Q: What does HISS+SOC give for CaCo2Si2 in I4/mmm?
A: The calculated E_g is 0.00 eV.

Q: What does rev-vdW-DF2 give for C2H3AgClN in P2_1/m (at 1.5 GPa)?
A: The hole eff. mass (directional harmonic avg.) is 1.830 m0.

Q: What does GFN1-xTB (tight binding) give for Si5C3 in P-4m2?
A: The N(E) within ~0.2 eV of E_F is 0.406 states/eV per atom.

Q: What does EAM (force field) give for Co3NiCu2 in P4mm?
A: The arithmetic mean of the Voigt and Reuss shear moduli is 62.67 GPa, the E_VRH is 164.8 GPa, the second-order elastic constant C11 is 263.4 GPa, the second-order elastic constant C12 is 63.31 GPa, the second-order elastic constant C13 is 125.0 GPa and the second-order elastic constant C33 is 185.2 GPa.

Q: What does LDA give for ordered TlGaSe1.5S0.5 in Fmm2?
A: The electron effective mass is 0.31 m0.

Task: estimate the r2SCAN result for GeBi2S2Te2 in Pmm2 (at 1 GPa).
Answer: distance from S to its farthest first-shell neighbor 3.062 Å and relative change in volume ΔV/V_0 -3.607 %

Q: What does HSE06 give for PbHg2Zn3Se6 in Pmm2 (on the lattice of CdHg2Zn3Se6)?
A: The average nearest-neighbour interatomic distance is 2.524 Å and the average of the 4 shortest interatomic distances from the Pb site is 2.876 Å.

Q: What does mBJ give for LiScO2 in R-3m (remark: doubtful)?
A: The hole eff. mass (directional harmonic avg.) is 1.451 m0.

Q: What does r2SCAN give for Ti5Fe4Ir in P4/mmm (remark: doubtful)?
A: The volume is 13.6 Å3/atom.

Q: What does PBEsol give for Mn2HfWO8 in Cmmm?
A: The bulk modulus is 152 GPa.

Task: estimate the MN15-L result for V3CoNi2Si3 in P3m1.
Answer: N(E) within ~0.2 eV of E_F 0.707 states/eV per atom

Task: estimate the HSE03 result for Mo3Al in Fm-3m.
Answer: N(E) within ~0.2 eV of E_F 0.682 states/eV per atom and mean Fermi velocity ⟨v_F⟩ 5.294 10⁵ m/s

Q: What does LDA (VWN) give for KHgBr3 in Pm-3m (on the lattice of TlHgBr3)?
A: The N(E) within ~0.2 eV of E_F is 0.181 states/eV per atom.

Q: What does PBEsol give for MnCoZn4 in Immm?
A: The magnetic moment per atom is 0.70 μB/atom.

Q: What does r²SCAN+rVV10 give for Al4GaN4As in I-4m2 (+3% uniaxial strain along [001])?
A: The N(E) within ~0.2 eV of E_F is 0.107 states/eV per atom, the strain energy is 4.795 meV atom⁻¹ and the σ (uniaxial, tension positive) is 4.103 GPa.

Q: What does LDA give for L11 PtCu (+0.8% biaxial strain in the (10-10) plane)?
A: The N(E) within ~0.2 eV of E_F is 0.398 states/eV per atom, the mean Fermi velocity ⟨v_F⟩ is 7.860 10⁵ m/s, the strain energy is 1.951 meV atom⁻¹ and the average in-plane normal stress (+ tensile, − compressive) is 2.963 GPa.